DFT results

At the r2SCAN+rVV10 level, a (01-1) slab of AuPS4 (P-1, triclinic) (S termination above S and S) shows a surface energy of 0.12 J/m2.
According to r²SCAN, a (11-1) slab of MgTeO4 (P2/c, monoclinic) (O termination above O and O) has a surface energy of 0.97 J/m2.
According to r2SCAN+U, a (10-1) slab of MnGe2F6 (P21/c, monoclinic) (F termination above F and F, from the bulk band edges) has an electron affinity of 2.15 eV.
At the r2SCAN+U level, a (210) slab of MnFeO(BO3) (Pnma, orthorhombic) (3 O termination above O, from the bulk band edges) shows an electron affinity of 4.27 eV.
According to r2SCAN+rVV10 with HSE06 band edges, a fluorine substitutional on tellurium (FTe) in tetradymite (Bi2Te2S) (R-3m, rhombohedral) (in the growth regime where the defect forms most readily) (remark: further charges may be stable) has a formation energy with Fermi level in mid gap of 0.66 eV.
At the r²SCAN level, a (001) slab of monoclinic NaSbS2 (C2/c, monoclinic) (NaSbS2 termination above NaSbS2) shows an outer atoms move out from slab middle (S) of -0.03 Å, an outer atoms move out from slab middle (Na) of 0.02 Å and an outer atoms move out from slab middle (Sb) of -0.16 Å.
At the r2SCAN+rVV10 level, BiIrS2 (P3m1, trigonal) shows an exfoliation energy of 60.2 meV/Å², an exfoliation energy of 163 meV/atom, an exfoliation energy from a better stacking of 65.5 meV/Å², a layer states at Fermi level of 0.18 per eV per atom and a layer step in vacuum level of 2.97 eV.
At the r²SCAN level, a (01-15) slab of 3R-CuInO2 (half a layer of Cu termination above InO2) shows a tensile surface stress averaged over directions of 1.2 N/m.
According to r2SCAN with HSE06 band edges, Sc vacancy in Sc6WO12 (R-3) (in the growth that favours it most) has a formation energy with Fermi level at valence band top (charge +3) of 1.61 eV, a formation energy with Fermi level at valence band top (charge +2) of 2.55 eV, a formation energy with Fermi level at valence band top (charge +1) of 3.70 eV, a formation energy with Fermi level at valence band top (charge 0) of 5.16 eV and a formation energy with Fermi level at valence band top (charge -3) of 10.03 eV.
At the r²SCAN level, a (22-1) slab of monoclinic KYW2O8 (half a layer of O termination above O, KWO, half a layer of O and YO) shows an outer atoms move out from slab middle (O) of 0.93 Å.
At the r2SCAN+rVV10 with HSE06 band edges level, a zirconium substitutional on scandium (ZrSc) in Rb2TbScTe4 (P2/m, monoclinic) (in the growth regime where the defect forms most readily) shows a formation energy with Fermi level at valence band top (charge +1) of -0.83 eV, a formation energy with Fermi level at valence band top (charge 0) of 0.29 eV, a formation energy with Fermi level at valence band top (charge -1) of 1.93 eV and a formation energy with Fermi level at valence band top (charge -2) of 4.36 eV.
At the r2SCAN with HSE06 band edges level, a selenium substitutional on phosphorus (SeP) in CoP3 skutterudite (remark: further charges may be stable) shows a transition level above valence band (+1/-1) of 0.12 eV and a transition level below conduction band (+1/-1) of 0.07 eV.